Relaxed structures from a DFT study of Ru substituting for Ni at the coincidence interface of NiAl(110) with bcc Ta(110)

They can include metastable forms and reference structures, such as a clean host or a free molecule. Learned potentials proposed many of the starting structures, and made any amorphous part.

A periodic cell (Al48Ni47RuTa36), relaxed in r2SCAN with the first 21 atoms held:
132
Lattice="8.5906 0 0 2.8635 8.0993 0 1.9081 0.719 25.8135" pbc="T T T"
Ta 4.364 1.773 21.035
Ta 7.228 1.773 21.035
Ta 10.091 1.773 21.035
Ta 4.667 7.039 21.037
Ta 7.531 7.039 21.037
Ta 10.395 7.039 21.037
Ta 3.089 4.404 21.104
Ta 5.953 4.404 21.104
Ta 8.816 4.404 21.104
Ni 4.522 8.462 23.332
Ni 7.386 8.462 23.332
Ni 10.249 8.462 23.332
Al 3.049 2.422 23.39
Al 5.913 2.422 23.39
Al 8.776 2.422 23.39
Ni 4.52 4.415 23.36
Ni 7.384 4.415 23.36
Ni 10.247 4.415 23.36
Al 5.99 6.406 23.39
Al 8.854 6.406 23.39
Al 11.718 6.406 23.39
Al 1.178 1.679 1.612
Al 4.041 1.679 1.612
Al 6.905 1.679 1.612
Ni 2.612 3.703 1.612
Ni 5.475 3.704 1.612
Ni 8.339 3.703 1.612
Al 4.047 5.728 1.609
Al 6.91 5.728 1.609
Al 9.774 5.729 1.609
Ni 5.476 7.753 1.603
Ni 8.339 7.754 1.603
Ni 11.203 7.753 1.603
Ni 2.611 1.681 3.641
Ni 5.475 1.68 3.64
Ni 8.339 1.681 3.64
Al 4.044 3.709 3.634
Al 6.907 3.709 3.635
Al 9.771 3.709 3.634
Ni 2.613 5.738 3.631
Ni 5.475 5.737 3.631
Ni 8.339 5.737 3.632
Al 4.043 7.758 3.628
Al 6.907 7.758 3.628
Al 9.771 7.758 3.629
Ni 5.476 7.766 5.647
Ni 8.338 7.767 5.649
Ni 11.204 7.768 5.65
Al 1.181 1.689 5.664
Al 4.043 1.69 5.664
Al 6.907 1.689 5.665
Ni 2.612 3.712 5.655
Ni 5.474 3.709 5.657
Ni 8.34 3.71 5.657
Al 4.044 5.739 5.66
Al 6.906 5.738 5.656
Al 9.772 5.739 5.656
Ni 2.612 1.695 7.697
Ni 5.467 1.695 7.699
Ni 8.347 1.694 7.698
Al 4.039 3.721 7.679
Al 6.905 3.717 7.674
Al 9.769 3.718 7.678
Ni 2.607 5.74 7.689
Ni 5.48 5.749 7.689
Ni 8.339 5.744 7.681
Al 4.048 7.767 7.676
Al 6.908 7.77 7.676
Al 9.773 7.77 7.671
Al 4.045 1.7 9.743
Al 6.906 1.698 9.715
Al 9.767 1.697 9.742
Ni 2.599 3.721 9.699
Ni 5.468 3.712 9.689
Ni 8.332 3.71 9.69
Al 4.044 5.749 9.705
Al 6.91 5.748 9.707
Al 9.767 5.751 9.706
Ni 5.486 7.777 9.699
Ni 8.346 7.787 9.689
Ni 11.209 7.785 9.687
Al 4.015 3.791 11.717
Al 6.873 3.761 11.708
Al 9.716 3.786 11.727
Al 4.072 7.714 11.718
Al 6.962 7.721 11.728
Al 9.806 7.745 11.71
Ni 5.505 1.705 11.775
Ni 8.306 1.704 11.776
Ni 5.483 5.733 11.754
Ni 8.339 5.753 11.756
Ni 11.196 5.771 11.754
Ru 2.608 1.704 11.899
Ta 6.912 5.737 14.018
Ta 4.042 5.763 14.025
Ta 9.764 5.788 14.018
Ta 5.314 3.123 14.068
Ta 8.188 3.119 14.072
Ta 2.451 3.168 14.115
Ta 5.645 8.352 14.12
Ta 8.5 8.402 14.076
Ta 11.376 8.398 14.073
Ta 4.061 1.708 16.385
Ta 6.924 1.707 16.37
Ta 9.788 1.704 16.386
Ta 3.123 4.438 16.434
Ta 5.988 4.419 16.417
Ta 8.848 4.428 16.414
Ta 4.949 7.086 16.445
Ta 7.814 7.095 16.425
Ta 10.674 7.104 16.428
Ta 5.046 3.071 18.694
Ta 7.908 3.071 18.693
Ta 10.77 3.072 18.698
Ta 4.007 5.741 18.711
Ta 6.873 5.738 18.704
Ta 9.734 5.744 18.704
Ta 5.936 8.463 18.746
Ta 8.799 8.462 18.739
Ta 11.661 8.463 18.742
Ni 4.51 2.37 25.402
Ni 7.374 2.371 25.402
Ni 10.238 2.37 25.402
Al 5.952 4.418 25.402
Al 8.815 4.418 25.402
Al 11.679 4.418 25.402
Ni 4.53 6.466 25.4
Ni 7.394 6.465 25.4
Ni 10.257 6.466 25.4
Al 5.953 8.468 25.381
Al 8.816 8.468 25.381
Al 11.68 8.468 25.382

A periodic cell (Al48Ni47RuTa36), relaxed in r2SCAN with the first 21 atoms held:
132
Lattice="8.5906 0 0 2.8635 8.0993 0 1.9081 0.719 25.8135" pbc="T T T"
Ta 4.364 1.773 21.035
Ta 7.228 1.773 21.035
Ta 10.091 1.773 21.035
Ta 4.667 7.039 21.037
Ta 7.531 7.039 21.037
Ta 10.395 7.039 21.037
Ta 3.089 4.404 21.104
Ta 5.953 4.404 21.104
Ta 8.816 4.404 21.104
Ni 4.522 8.462 23.332
Ni 7.386 8.462 23.332
Ni 10.249 8.462 23.332
Al 3.049 2.422 23.39
Al 5.913 2.422 23.39
Al 8.776 2.422 23.39
Ni 4.52 4.415 23.36
Ni 7.384 4.415 23.36
Ni 10.247 4.415 23.36
Al 5.99 6.406 23.39
Al 8.854 6.406 23.39
Al 11.718 6.406 23.39
Al 1.177 1.677 1.61
Al 4.042 1.678 1.611
Al 6.905 1.68 1.612
Ni 2.61 3.699 1.614
Ni 5.476 3.703 1.617
Ni 8.341 3.704 1.615
Al 4.045 5.725 1.611
Al 6.912 5.726 1.609
Al 9.775 5.727 1.609
Ni 5.476 7.748 1.596
Ni 8.34 7.755 1.596
Ni 11.202 7.752 1.603
Ni 2.611 1.671 3.631
Ni 5.474 1.68 3.639
Ni 8.342 1.678 3.639
Al 4.039 3.707 3.639
Al 6.911 3.707 3.639
Al 9.772 3.707 3.644
Ni 2.61 5.736 3.634
Ni 5.477 5.733 3.632
Ni 8.342 5.738 3.628
Al 4.046 7.755 3.624
Al 6.909 7.755 3.621
Al 9.769 7.757 3.624
Ni 5.481 7.765 5.641
Ni 8.335 7.767 5.644
Ni 11.203 7.768 5.638
Al 1.188 1.691 5.661
Al 4.039 1.694 5.657
Al 6.905 1.686 5.661
Ni 2.615 3.733 5.685
Ni 5.475 3.71 5.663
Ni 8.337 3.692 5.68
Al 4.047 5.741 5.658
Al 6.912 5.732 5.651
Al 9.765 5.737 5.659
Ni 2.624 1.702 7.689
Ni 5.462 1.7 7.685
Ni 8.342 1.69 7.691
Al 4.044 3.723 7.692
Al 6.903 3.709 7.691
Al 9.769 3.717 7.694
Ni 5.491 5.734 7.675
Ni 8.326 5.732 7.68
Ni 2.612 5.752 7.695
Al 4.072 7.768 7.656
Al 6.91 7.766 7.675
Al 9.749 7.768 7.659
Al 4.044 1.697 9.737
Al 6.887 1.709 9.738
Al 9.788 1.713 9.739
Ni 2.606 3.689 9.72
Ni 5.466 3.693 9.72
Ni 8.327 3.705 9.719
Al 4.072 5.719 9.72
Al 6.905 5.738 9.72
Al 9.747 5.72 9.721
Ni 5.505 7.79 9.712
Ni 8.327 7.785 9.713
Ru 11.214 7.772 9.71
Al 6.873 3.738 11.735
Al 4.006 3.764 11.738
Al 9.734 3.753 11.736
Al 6.944 7.738 11.746
Ni 2.625 1.71 11.805
Ni 5.455 1.704 11.803
Ni 8.338 1.692 11.783
Ni 5.493 5.728 11.781
Ni 8.323 5.728 11.78
Ni 11.202 5.761 11.762
Al 4.113 7.738 11.757
Al 9.777 7.74 11.759
Ta 4.043 5.765 14.025
Ta 6.905 5.76 14.028
Ta 9.765 5.764 14.024
Ta 2.474 3.14 14.086
Ta 5.336 3.132 14.086
Ta 8.204 3.121 14.082
Ta 5.625 8.402 14.096
Ta 8.484 8.399 14.1
Ta 11.349 8.388 14.093
Ta 4.063 1.708 16.385
Ta 6.927 1.706 16.384
Ta 9.788 1.705 16.38
Ta 3.124 4.428 16.423
Ta 5.988 4.427 16.422
Ta 8.852 4.426 16.42
Ta 4.951 7.096 16.431
Ta 7.813 7.094 16.434
Ta 10.677 7.097 16.431
Ta 5.047 3.072 18.697
Ta 7.91 3.072 18.696
Ta 10.773 3.071 18.696
Ta 4.01 5.74 18.708
Ta 6.873 5.74 18.708
Ta 9.737 5.741 18.709
Ta 5.934 8.461 18.744
Ta 8.797 8.462 18.745
Ta 11.661 8.462 18.744
Ni 4.51 2.372 25.401
Ni 7.375 2.369 25.402
Ni 10.237 2.37 25.402
Al 5.953 4.418 25.403
Al 8.815 4.418 25.404
Al 11.679 4.418 25.402
Ni 4.53 6.465 25.401
Ni 7.393 6.468 25.402
Ni 10.258 6.465 25.399
Al 5.951 8.468 25.38
Al 8.817 8.468 25.378
Al 11.681 8.467 25.38

A periodic cell (Al48Ni47RuTa36), relaxed in r2SCAN with the first 21 atoms held:
132
Lattice="8.5906 0 0 2.8635 8.0993 0 1.9081 0.719 25.8135" pbc="T T T"
Ta 4.364 1.773 21.035
Ta 7.228 1.773 21.035
Ta 10.091 1.773 21.035
Ta 4.667 7.039 21.037
Ta 7.531 7.039 21.037
Ta 10.395 7.039 21.037
Ta 3.089 4.404 21.104
Ta 5.953 4.404 21.104
Ta 8.816 4.404 21.104
Ni 4.522 8.462 23.332
Ni 7.386 8.462 23.332
Ni 10.249 8.462 23.332
Al 3.049 2.422 23.39
Al 5.913 2.422 23.39
Al 8.776 2.422 23.39
Ni 4.52 4.415 23.36
Ni 7.384 4.415 23.36
Ni 10.247 4.415 23.36
Al 5.99 6.406 23.39
Al 8.854 6.406 23.39
Al 11.718 6.406 23.39
Al 1.178 1.679 1.611
Al 4.04 1.677 1.612
Al 6.906 1.678 1.611
Ni 2.612 3.703 1.612
Ni 5.476 3.7 1.605
Ni 8.34 3.708 1.603
Al 4.046 5.729 1.61
Al 6.909 5.73 1.609
Al 9.776 5.731 1.611
Ni 5.474 7.751 1.605
Ni 8.34 7.753 1.608
Ni 11.205 7.756 1.605
Ni 2.61 1.68 3.639
Ni 5.477 1.678 3.639
Ni 8.341 1.685 3.632
Al 4.046 3.707 3.629
Al 6.908 3.708 3.626
Al 9.769 3.709 3.629
Ni 2.616 5.735 3.635
Ni 5.475 5.733 3.627
Ni 8.339 5.739 3.632
Al 4.044 7.757 3.639
Al 6.904 7.758 3.634
Al 9.776 7.757 3.635
Ni 2.613 3.707 5.644
Ni 8.335 3.709 5.649
Al 1.174 1.684 5.661
Al 4.047 1.689 5.661
Al 6.912 1.681 5.657
Ni 5.481 3.707 5.652
Al 4.051 5.737 5.659
Al 6.905 5.741 5.652
Al 9.769 5.733 5.657
Ni 11.201 7.741 5.677
Ni 5.48 7.782 5.673
Ni 8.34 7.764 5.656
Ni 2.611 1.695 7.692
Ni 5.49 1.685 7.686
Ni 8.329 1.683 7.689
Al 4.066 3.716 7.661
Al 6.906 3.718 7.677
Al 9.745 3.716 7.658
Ni 2.614 5.734 7.693
Ni 8.325 5.75 7.676
Ni 5.49 5.752 7.681
Al 4.047 7.767 7.692
Al 6.913 7.774 7.69
Al 9.772 7.761 7.69
Al 4.062 1.683 9.739
Al 6.907 1.695 9.738
Al 9.754 1.679 9.741
Ru 2.603 3.72 9.709
Ni 5.489 3.706 9.714
Ni 8.311 3.702 9.713
Al 4.069 5.772 9.721
Al 6.911 5.755 9.72
Al 9.746 5.774 9.719
Ni 5.488 7.786 9.719
Ni 8.35 7.799 9.72
Ni 11.211 7.804 9.72
Al 6.874 3.765 11.744
Al 4.083 7.748 11.739
Al 9.813 7.739 11.74
Al 6.944 7.763 11.737
Ni 2.609 1.71 11.788
Ni 5.492 1.701 11.803
Ni 8.324 1.696 11.807
Al 4.04 3.762 11.758
Al 9.707 3.763 11.755
Ni 11.206 5.738 11.76
Ni 5.494 5.771 11.781
Ni 8.326 5.772 11.781
Ta 4.047 5.764 14.024
Ta 6.909 5.767 14.028
Ta 9.772 5.762 14.025
Ta 2.479 3.132 14.091
Ta 5.345 3.125 14.097
Ta 8.203 3.122 14.093
Ta 5.623 8.398 14.087
Ta 8.49 8.391 14.089
Ta 11.352 8.385 14.091
Ta 4.064 1.704 16.383
Ta 6.928 1.701 16.385
Ta 9.793 1.704 16.382
Ta 3.127 4.425 16.422
Ta 5.992 4.426 16.425
Ta 8.853 4.425 16.422
Ta 4.951 7.094 16.431
Ta 7.815 7.095 16.432
Ta 10.679 7.093 16.432
Ta 5.047 3.07 18.698
Ta 7.911 3.07 18.697
Ta 10.775 3.07 18.697
Ta 4.011 5.739 18.709
Ta 6.875 5.739 18.708
Ta 9.739 5.739 18.708
Ta 5.934 8.459 18.743
Ta 8.798 8.46 18.744
Ta 11.662 8.46 18.743
Ni 4.511 2.369 25.402
Ni 7.373 2.372 25.403
Ni 10.238 2.37 25.401
Al 5.951 4.418 25.401
Al 8.815 4.418 25.399
Al 11.681 4.417 25.401
Ni 4.53 6.466 25.401
Ni 7.393 6.466 25.4
Ni 10.258 6.463 25.402
Al 5.953 8.468 25.382
Al 8.817 8.467 25.383
Al 11.679 8.468 25.383

A periodic cell (Al48Ni47RuTa36), relaxed in r2SCAN with the first 21 atoms held:
132
Lattice="8.5906 0 0 2.8635 8.0993 0 1.9081 0.719 25.8135" pbc="T T T"
Ta 4.364 1.773 21.035
Ta 7.228 1.773 21.035
Ta 10.091 1.773 21.035
Ta 4.667 7.039 21.037
Ta 7.531 7.039 21.037
Ta 10.395 7.039 21.037
Ta 3.089 4.404 21.104
Ta 5.953 4.404 21.104
Ta 8.816 4.404 21.104
Ni 4.522 8.462 23.332
Ni 7.386 8.462 23.332
Ni 10.249 8.462 23.332
Al 3.049 2.422 23.39
Al 5.913 2.422 23.39
Al 8.776 2.422 23.39
Ni 4.52 4.415 23.36
Ni 7.384 4.415 23.36
Ni 10.247 4.415 23.36
Al 5.99 6.406 23.39
Al 8.854 6.406 23.39
Al 11.718 6.406 23.39
Al 1.179 1.679 1.613
Al 4.043 1.679 1.614
Al 6.905 1.679 1.614
Ni 2.614 3.703 1.613
Ni 5.476 3.706 1.615
Ni 8.341 3.703 1.613
Al 4.046 5.729 1.61
Al 6.911 5.728 1.609
Al 9.776 5.728 1.61
Ni 5.476 7.753 1.603
Ni 8.341 7.75 1.605
Ni 11.203 7.753 1.604
Ni 2.612 1.677 3.643
Ni 5.477 1.68 3.647
Ni 8.342 1.683 3.644
Al 4.044 3.707 3.636
Al 6.909 3.709 3.635
Al 9.774 3.709 3.635
Ni 2.614 5.737 3.637
Ni 5.476 5.736 3.631
Ni 8.343 5.739 3.63
Al 4.044 7.758 3.629
Al 6.909 7.758 3.628
Al 9.774 7.76 3.631
Ni 5.475 7.76 5.642
Al 1.183 1.689 5.671
Al 4.043 1.688 5.667
Al 6.912 1.69 5.668
Ni 2.612 3.71 5.663
Ni 5.476 3.71 5.659
Ni 8.344 3.716 5.651
Al 4.044 5.737 5.658
Al 6.91 5.738 5.652
Al 9.775 5.74 5.657
Ni 8.342 7.767 5.65
Ni 11.207 7.767 5.655
Ni 2.615 1.706 7.704
Ni 5.478 1.694 7.693
Ni 8.342 1.682 7.705
Al 4.044 3.72 7.686
Al 6.911 3.715 7.676
Al 9.766 3.717 7.686
Ni 2.615 5.744 7.682
Ni 5.48 5.741 7.671
Ni 8.341 5.745 7.672
Al 4.054 7.77 7.683
Al 6.908 7.771 7.673
Al 9.775 7.768 7.684
Al 4.045 1.705 9.728
Al 6.91 1.692 9.728
Al 9.773 1.699 9.731
Ni 2.602 3.719 9.731
Ni 5.486 3.693 9.703
Ni 8.32 3.694 9.705
Al 4.072 5.748 9.694
Al 6.91 5.748 9.695
Al 9.749 5.75 9.694
Ni 5.501 7.803 9.703
Ni 8.333 7.804 9.7
Ni 11.219 7.78 9.729
Al 4.048 3.723 11.719
Al 9.703 3.727 11.727
Al 6.874 3.755 11.736
Ni 8.321 5.749 11.737
Ni 5.501 5.753 11.737
Al 4.121 7.778 11.726
Al 6.949 7.75 11.736
Al 9.772 7.783 11.719
Ni 2.622 1.702 11.781
Ni 5.476 1.704 11.787
Ni 8.331 1.707 11.779
Ru 11.207 5.754 11.8
Ta 4.07 5.763 14.026
Ta 6.91 5.765 14.013
Ta 9.75 5.766 14.026
Ta 5.342 3.119 14.099
Ta 8.198 3.11 14.096
Ta 2.479 3.161 14.066
Ta 5.633 8.414 14.098
Ta 8.489 8.404 14.103
Ta 11.353 8.362 14.066
Ta 4.064 1.71 16.385
Ta 6.928 1.703 16.384
Ta 9.79 1.706 16.367
Ta 3.122 4.427 16.419
Ta 5.987 4.429 16.421
Ta 8.851 4.424 16.423
Ta 4.955 7.099 16.433
Ta 7.818 7.094 16.431
Ta 10.683 7.096 16.428
Ta 5.044 3.073 18.701
Ta 7.91 3.07 18.698
Ta 10.773 3.072 18.694
Ta 4.01 5.741 18.707
Ta 6.874 5.74 18.707
Ta 9.737 5.74 18.708
Ta 5.934 8.463 18.745
Ta 8.8 8.463 18.747
Ta 11.663 8.462 18.738
Ni 4.511 2.371 25.402
Ni 7.375 2.37 25.402
Ni 10.237 2.371 25.402
Al 5.953 4.417 25.403
Al 8.816 4.417 25.403
Al 11.68 4.417 25.403
Ni 4.531 6.465 25.399
Ni 7.394 6.466 25.4
Ni 10.258 6.465 25.4
Al 5.953 8.468 25.382
Al 8.817 8.468 25.382
Al 11.68 8.468 25.382

A slab (Al48Ni47RuTa36), relaxed in r2SCAN with the first 21 atoms held:
132
Lattice="8.5906 0 0 2.8635 8.0993 0 0 0 36.48" pbc="T T F"
Ta 1.503 1.775 13.38
Ta 4.367 1.775 13.38
Ta 7.23 1.775 13.38
Ta 3.086 4.408 13.448
Ta 5.95 4.408 13.448
Ta 8.814 4.408 13.448
Ta 4.67 7.041 13.38
Ta 7.533 7.041 13.38
Ta 10.397 7.041 13.38
Ni 1.654 0.359 15.676
Ni 4.518 0.359 15.676
Ni 7.381 0.359 15.676
Al 3.048 2.416 15.734
Al 5.911 2.416 15.734
Al 8.775 2.416 15.734
Ni 1.654 4.408 15.704
Ni 4.518 4.408 15.704
Ni 7.382 4.408 15.704
Al 3.125 6.4 15.734
Al 5.989 6.4 15.734
Al 8.852 6.4 15.734
Ta 0.222 0.36 6.503
Ta 3.085 0.36 6.503
Ta 5.949 0.36 6.503
Ta 2.129 3.048 6.502
Ta 4.993 3.048 6.502
Ta 7.856 3.048 6.502
Ta 4.042 5.77 6.501
Ta 6.905 5.771 6.502
Ta 9.769 5.771 6.502
Ta 1.189 1.706 8.743
Ta 4.053 1.706 8.743
Ta 6.916 1.706 8.743
Ta 3.086 4.409 8.725
Ta 5.949 4.409 8.725
Ta 8.813 4.409 8.725
Ta 4.982 7.112 8.743
Ta 7.846 7.112 8.743
Ta 10.709 7.112 8.743
Ta 2.166 3.08 11.048
Ta 5.03 3.08 11.048
Ta 7.894 3.08 11.048
Ta 4.005 5.738 11.048
Ta 6.868 5.738 11.048
Ta 9.732 5.738 11.048
Ta 0.223 0.359 11.1
Ta 3.086 0.359 11.1
Ta 5.949 0.359 11.1
Al 0.223 0.357 17.73
Al 3.086 0.357 17.73
Al 5.95 0.357 17.73
Ni 1.645 2.359 17.747
Ni 4.508 2.359 17.747
Ni 7.371 2.36 17.747
Al 3.087 4.407 17.747
Al 5.949 4.407 17.747
Al 8.814 4.407 17.746
Ni 4.528 6.455 17.747
Ni 7.391 6.455 17.747
Ni 10.256 6.453 17.748
Ni 1.656 0.357 19.77
Ni 4.517 0.354 19.77
Ni 7.382 0.356 19.77
Al 3.083 2.381 19.772
Al 5.947 2.379 19.772
Al 8.812 2.38 19.771
Ni 1.654 4.409 19.767
Ni 4.518 4.405 19.773
Ni 7.382 4.402 19.767
Al 3.09 6.432 19.772
Al 5.953 6.43 19.772
Al 8.815 6.431 19.772
Al 0.225 0.353 21.801
Al 3.086 0.354 21.804
Al 5.948 0.356 21.801
Ni 1.654 2.377 21.793
Ni 4.516 2.377 21.794
Ni 7.383 2.375 21.795
Al 3.083 4.404 21.792
Al 5.953 4.404 21.792
Al 8.814 4.404 21.793
Ni 4.52 6.431 21.794
Ni 7.382 6.431 21.793
Ni 10.244 6.433 21.795
Ni 1.652 0.334 23.841
Ni 4.521 0.372 23.841
Ni 7.382 0.353 23.826
Al 3.081 2.377 23.823
Al 5.954 2.381 23.823
Al 8.816 2.373 23.82
Ni 1.652 4.402 23.819
Ni 4.518 4.403 23.803
Ni 7.384 4.404 23.819
Al 3.083 6.425 23.823
Al 5.956 6.429 23.823
Al 8.812 6.433 23.82
Al 3.071 4.404 25.825
Al 5.966 4.401 25.825
Al 8.814 4.402 25.838
Al 0.22 0.348 25.854
Al 3.087 0.353 25.854
Al 5.953 0.357 25.854
Ni 1.644 2.37 25.859
Ni 4.517 2.371 25.859
Ni 7.394 2.369 25.861
Ni 4.52 6.433 25.859
Ni 7.393 6.434 25.86
Ni 10.233 6.435 25.861
Ni 4.519 0.343 27.87
Ni 1.654 0.361 27.87
Ni 7.382 0.352 27.875
Al 3.072 2.353 27.896
Al 5.964 2.352 27.897
Al 8.814 2.37 27.892
Ni 1.633 4.406 27.863
Ru 4.518 4.402 27.863
Ni 7.404 4.398 27.863
Al 5.965 6.45 27.896
Al 8.813 6.434 27.893
Al 3.073 6.451 27.898
Ni 1.644 2.374 29.819
Ni 4.511 2.365 29.823
Ni 7.401 2.367 29.821
Ni 4.526 6.437 29.823
Ni 7.393 6.429 29.82
Ni 10.227 6.436 29.821
Al 0.23 0.339 30.009
Al 3.087 0.352 30.02
Al 5.944 0.364 30.008
Al 3.062 4.407 30.005
Al 5.975 4.396 30.005
Al 8.814 4.401 30.008

A slab (Al48Ni47RuTa36), relaxed in r2SCAN with the first 21 atoms held:
132
Lattice="8.5906 0 0 2.8635 8.0993 0 0 0 36.48" pbc="T T F"
Ta 1.503 1.775 13.38
Ta 4.367 1.775 13.38
Ta 7.23 1.775 13.38
Ta 3.086 4.408 13.448
Ta 5.95 4.408 13.448
Ta 8.814 4.408 13.448
Ta 4.67 7.041 13.38
Ta 7.533 7.041 13.38
Ta 10.397 7.041 13.38
Ni 1.654 0.359 15.676
Ni 4.518 0.359 15.676
Ni 7.381 0.359 15.676
Al 3.048 2.416 15.734
Al 5.911 2.416 15.734
Al 8.775 2.416 15.734
Ni 1.654 4.408 15.704
Ni 4.518 4.408 15.704
Ni 7.382 4.408 15.704
Al 3.125 6.4 15.734
Al 5.989 6.4 15.734
Al 8.852 6.4 15.734
Ta 0.222 0.36 6.504
Ta 3.086 0.36 6.504
Ta 5.949 0.36 6.504
Ta 2.13 3.048 6.502
Ta 4.994 3.048 6.502
Ta 7.857 3.048 6.502
Ta 4.042 5.771 6.502
Ta 6.906 5.771 6.502
Ta 9.769 5.771 6.502
Ta 1.19 1.706 8.743
Ta 4.053 1.706 8.743
Ta 6.917 1.706 8.743
Ta 3.086 4.409 8.725
Ta 5.949 4.409 8.725
Ta 8.813 4.409 8.725
Ta 4.982 7.112 8.743
Ta 7.846 7.112 8.743
Ta 10.709 7.112 8.743
Ta 2.167 3.08 11.048
Ta 5.03 3.08 11.048
Ta 7.894 3.08 11.048
Ta 4.005 5.738 11.048
Ta 6.868 5.738 11.048
Ta 9.732 5.738 11.048
Ta 0.223 0.359 11.1
Ta 3.086 0.359 11.1
Ta 5.95 0.359 11.1
Al 0.223 0.357 17.729
Al 3.087 0.357 17.729
Al 5.95 0.357 17.729
Ni 1.645 2.359 17.746
Ni 4.508 2.359 17.747
Ni 7.372 2.359 17.746
Al 3.087 4.407 17.749
Al 5.95 4.407 17.749
Al 8.814 4.407 17.749
Ni 4.528 6.455 17.746
Ni 7.392 6.454 17.746
Ni 10.255 6.455 17.747
Ni 1.655 0.356 19.767
Ni 4.518 0.356 19.767
Ni 7.382 0.356 19.767
Al 3.084 2.381 19.771
Al 5.948 2.381 19.771
Al 8.811 2.381 19.77
Ni 1.655 4.406 19.775
Ni 4.518 4.405 19.776
Ni 7.382 4.406 19.776
Al 3.089 6.43 19.772
Al 5.953 6.43 19.771
Al 8.816 6.43 19.772
Al 0.224 0.354 21.796
Al 3.085 0.355 21.794
Al 5.951 0.354 21.793
Ni 1.653 2.377 21.793
Ni 4.518 2.376 21.795
Ni 7.383 2.374 21.793
Al 3.086 4.405 21.798
Al 5.952 4.404 21.798
Al 8.813 4.405 21.8
Ni 4.52 6.432 21.796
Ni 7.382 6.434 21.796
Ni 10.246 6.433 21.796
Ni 1.657 0.355 23.817
Ni 4.517 0.354 23.814
Ni 7.381 0.354 23.818
Al 3.084 2.38 23.821
Al 5.953 2.379 23.821
Al 8.814 2.379 23.828
Ni 1.656 4.403 23.825
Ni 4.52 4.403 23.821
Ni 7.38 4.402 23.825
Al 3.089 6.428 23.824
Al 5.95 6.428 23.827
Al 8.812 6.428 23.823
Al 0.225 0.353 25.836
Al 3.088 0.354 25.844
Al 5.948 0.354 25.842
Ni 4.519 2.377 25.847
Al 3.09 4.402 25.845
Al 5.949 4.402 25.847
Al 8.812 4.403 25.839
Ni 1.662 2.381 25.871
Ni 7.375 2.375 25.871
Ni 4.519 6.419 25.869
Ni 7.382 6.436 25.869
Ni 10.246 6.428 25.853
Ni 7.387 0.349 27.848
Ni 1.649 0.351 27.848
Ni 4.519 0.336 27.863
Al 3.092 2.377 27.886
Al 5.945 2.378 27.886
Al 8.814 2.377 27.871
Ni 1.65 4.407 27.852
Ni 4.519 4.42 27.867
Ni 7.388 4.404 27.852
Al 3.084 6.427 27.871
Al 5.95 6.428 27.883
Al 8.817 6.429 27.871
Ni 1.615 2.374 29.804
Ni 7.422 2.382 29.804
Ni 4.51 6.434 29.792
Ni 7.391 6.421 29.792
Ni 10.246 6.427 29.782
Ru 4.519 2.378 29.885
Al 0.22 0.342 29.981
Al 3.064 0.327 30.004
Al 5.978 0.332 30.006
Al 3.059 4.423 30.008
Al 5.973 4.428 30.006
Al 8.817 4.413 29.983
